Calculated properties

Task: estimate the DFT (r2SCAN) result for Ge (Fd-3m) (in shear on (111) along [11-2], other stresses relaxed).
Answer: interatomic distance of the Ge-Ge neighbours stretched most by the load at 0% strain in shear 2.460 Å, interatomic distance of the Ge-Ge neighbours stretched most by the load at 1.4% strain in shear 2.464 Å, interatomic distance of the Ge-Ge neighbours stretched most by the load at 3.5% strain in shear 2.470 Å, interatomic distance of the Ge-Ge neighbours stretched most by the load at 7% strain in shear 2.478 Å, interatomic distance of the Ge-Ge neighbours stretched most by the load at 10.5% strain in shear 2.488 Å and interatomic distance of the Ge-Ge neighbours stretched most by the load at 14% strain in shear 2.496 Å

Task: estimate the HISS result for interstitial H near the a-HfO$_2$/a-InGaZn$_4$O$_7$ interface (3.4 Å inside a-InGaZn$_4$O$_7$ from interface 1, coordinated by 1 O (q = +1) or 2 Zn (q = -1)) (remark: one site in one model; a metastable level in HSE06; a charge may be bound only by the small cell; the same calculation in HSE06 missed its lab check).
Answer: defect level (0/-1) above E$_V$ of a-InGaZn$_4$O$_7$ 1.89 eV

Q: What does DFT (r2SCAN) give for an O atom (neighbours Ga at 1.85 Å (which has 4 O), Ga at 1.85 Å (4 O), Ga at 2.04 Å (6 O); 2.68 Å from the defect) at an O vacancy (charge +2; the missing O was bonded to 2 In and 1 Ga; nearest metals In at 2.4 Å, Ga at 2.6 Å, Ga at 2.8 Å, In at 3.0 Å and Ga at 3.2 Å) in amorphous In-Ga-Zn-O (In:Ga:Zn = 1:2:1) (remark: not checked against measurements; a learned potential made the glass; without the cell's charged background, about 0.2 eV higher per unit of positive charge; with the core hole its sign may differ)?
A: The initial-state O 1s core-level binding energy shift relative to the O average in the defect-free film is 0.47 eV and the initial-state ΔBE(O 1s) vs. the same atom without the defect is 0.46 eV.

Q: What does DFT (r2SCAN) give for an H atom (neighbours Ga at 1.66 Å (which has 3 O), Zn at 1.82 Å (3 O); nearest O at 2.69 and 2.87 Å) at an O vacancy holding one H (charge +1; as H on metal; the missing O was bonded to 1 In, 2 Ga and 1 Zn; nearest metals Ga at 1.8 Å, Zn at 1.9 Å, In at 2.6 Å, Ga at 2.9 Å and Ga at 3.3 Å) in amorphous In-Ga-Zn oxide (In:Ga:Zn = 1:3:6) (remark: such values missed their lab check, which had only other elements; a learned potential made the glass; includes a lasting rearrangement of the glass)?
A: The ²H NMR quadrupolar coupling parameter C_Q is 0.059 MHz and the asymmetry parameter η of the electric field gradient tensor is 0.44.